Compound	System	Theory	Remark	Result
V_Ga near the interface of SiO2 on polar Al0.25Ga0.75N surfaces	3.9 Å into the Al0.25Ga0.75N from interface 2, the N face, (000-1), of Al0.25Ga0.75N against SiO2, at a site bonded to 4 N	HISS	one site in one model; a broken-symmetry spin state; the same calculation in HSE06 missed its lab check	effective correlation energy U (charge 0) 0.36 eV
H interstitial near the interface between HfO2 and Ga-terminated GaAs(001)	0.7 Å into the amorphous HfO2 from interface 2, the lower cation-terminated (001) face of GaAs against HfO2, bonded to 1 O at charge +1, bonded to 1 O at charge -1	HISS	one site in one model; the H stays a proton, with its electrons on the stack's own atoms; the same calculation in HSE06 missed its lab check	effective correlation energy U (charge 0) -0.93 eV
interstitial O near the interface of SiO2 on Si0.5Ge0.5(001) strained to Si	1.7 Å into the Si0.5Ge0.5 from interface 1, bonded to 2 Si at charge 0, bonded to 3 Si at charge -2	TASK	one site in one model; its depth differs with its charge; the same calculation in HSE06 missed its lab check	effective correlation energy U (charge -1) -4.36 eV
near-interface Fe_Ga in an a-Al2O3/a-InGa3Zn2O8 stack	0.4 Å into the amorphous InGa3Zn2O8 from interface 1, at a site bonded to 4 O	TASK	one site in one model; includes a wider rearrangement of the stack; not converged with the cell's size; an unsure charge correction	effective correlation energy U (charge +2) 0.19 eV; effective correlation energy U (charge +1) 0.07 eV; effective correlation energy U (charge 0) 2.74 eV
W on Si's site near the interface of SiO2 on Si(001) (model 3)	1.4 Å into the amorphous SiO2 from interface 2, at a site bonded to 4 O	TASK	one site in one model; includes a wider rearrangement of the stack; the same calculation in HSE06 missed its lab check	effective correlation energy U (charge 0) 1.23 eV
H interstitial close to the Ge(001)/HfO2 interface	0.4 Å into the Ge from interface 2, the lower (001) face of Ge against HfO2, bonded to 1 O at charge +1, bonded to 1 O at charge -1	HISS	one site in one model; includes a wider rearrangement of the stack; its rebonding leaves an atom further out short of a bond; the H stays a proton, with its electrons on the stack's own atoms; its depth differs with its charge; the same calculation in HSE06 missed its lab check	effective correlation energy U (charge 0) -3.74 eV
V_C near the interface of SiO2 on the 4H polytype of SiC, (1-100) face	1.2 Å into the 4H-SiC from interface 2, at a site bonded to 4 Si	HSE06	one site in one model; the carrier is trapped on other atoms nearby; involves a charge that breaks a bond of the interface's own; this method missed its lab check	effective correlation energy U (charge -1) -0.32 eV
Ge vacancy near the interface between SiO2 and relaxed Si0.25Ge0.75(001)	4.7 Å into the Si0.25Ge0.75 from interface 2, at a site bonded to 3 Ge + 1 Si	r2SCAN	one site in one model; includes a wider rearrangement of the stack; not converged with the cell's size; a broken-symmetry spin state; the same calculation in HSE06 missed its lab check	effective correlation energy U (charge -1) 0.39 eV; effective correlation energy U (charge -2) 0.26 eV; effective correlation energy U (charge -3) 0.27 eV